MoSi2 (molybdenum silicide) (#139), decohesion at a (001) layer of silicon atoms substituting for molybdenum, C11b structure, 2.44 Si per nm² or 1 per 4 primitive cells of the plane, neutral cell, cut between atomic planes 1.33 Å apart, with Si outermost on both sides
functional: r2SCAN
traction (at a rigid opening of 2.2 Å): 4.23 GPa

Ir (#225), decohesion at a (111) layer of osmium atoms substituting for iridium, 3.91 Os per nm² or 1 per 4 primitive cells of the plane, neutral cell, cut between atomic planes 2.22 Å apart
functional: r2SCAN
traction (at a rigid opening of 0.25 Å): 38.7 GPa
traction (at a rigid opening of 0.45 Å): 44.4 GPa
traction (at a rigid opening of 0.65 Å): 40.5 GPa
traction (at a rigid opening of 0.9 Å): 31.6 GPa
traction (at a rigid opening of 1.4 Å): 15.7 GPa
traction (at a rigid opening of 2.2 Å): 4.31 GPa

Ru (P63/mmc), cleavage through a sheet of Pb on Ru sites in the (0001) plane, 3.95 Pb per nm² or 1 per 4 primitive cells of the plane, neutral cell, cut between atomic planes 2.13 Å apart
functional: r2SCAN
remark: r2SCAN probably overstates the clean faces' magnetism
traction (at a rigid opening of 2.2 Å): 5.40 GPa